DFT (r2SCAN) gives the 99Ru Mössbauer effect in tetragonal Sn$_4$Ru in I4/mmm a Ru isomer shift relative to Ru metal of -0.56 mm/s, a quadrupolar coupling constant at the Ru nucleus of 0.28 mm/s, an electric field gradient V$_{zz}$ at Ru of 3.66 ×10²¹ V/m² and an EFG asymmetry parameter η at the Ru site of 0.00.
r2SCAN+rVV10 shifted to the HSE06 gap gives monoclinic LaAgRbCl$_5$ in C2/c a n$_∞$ of 1.71, an optical permittivity ε$_{opt}$ of 2.92, a n at 589 nm of 1.74, a birefringence in the long-wavelength limit of 0.037, a Δn at 589 nm of 0.042 and an Abbe number (ν$_d$) of 35.
DFT (r2SCAN) predicts that cubic Pd$_{12}$CaB$_4$ in Im$\bar{3}$ has a Ca 3d partial density of states at the Fermi level per eV per Ca atom of 0.25, a Pd 4d partial density of states at the Fermi level per eV per Pd atom of 0.20 and a B 2p partial density of states at the Fermi level per eV per B atom of 0.25.
r2SCAN+U gives trigonal CoSb$_2$O$_6$ in P321 a magnetization M of 0.11 μB/atom.